DFT results

| Formula | Symmetry | Case | Method | Remark | Result |
|---|---|---|---|---|---|
| wurtzite ZnO | P6_3mc | Tc-on-Zn substitution, spin-polarized, total moment 3 μB at charge state +2 and 4 μB at charge state +1, not the lowest-energy structure but a metastable one at charge state +2 | DFT (r2SCAN) | this method missed its lab check | (2+/+) level relative to the valence band maximum 1.15 eV; (2+/+) level's depth below the conduction band minimum 0.11 eV |
| monoclinic Al7BN8 | Cm | Ag-on-Al substitution, ordered-alloy cell, site 4b, N coordination number 4, mean interatomic distance to these N atoms 1.90 Å | r2SCAN with HSE06 band edges | less sure for a partly filled d or f shell; may be too deep; a charge may not be stable; the host's gap may be too narrow | (2+/+) level relative to the valence band maximum 0.99 eV; (2+/+) level's depth below the conduction band minimum 4.10 eV; (+/0) level relative to the valence band maximum 1.06 eV; (+/0) level's depth below the conduction band minimum 4.02 eV |
| rutile TiO2 | P42/mnm | Co on Ti's site, net spin 3 μB at charge +2 and 2 μB at charge +1 | hybrid DFT (HSE06) | the same atoms are lower as another defect; one charge is never the lowest (negative U); depends on the cell's size; the host itself traps this carrier about as well | (2+/+) level relative to the valence band maximum 0.52 eV; (2+/+) level's depth below the conduction band minimum 2.90 eV |
| Co atom inserted into amorphous Zn2SiO4 | - | averaged over the lowest-energy site in each cell | r2SCAN+rVV10 on r2SCAN geometries | not checked against measurements; a learned potential made the glass; charge or spin leaves the guest in some cells | (2+/0) level relative to the valence band maximum 2.25 eV |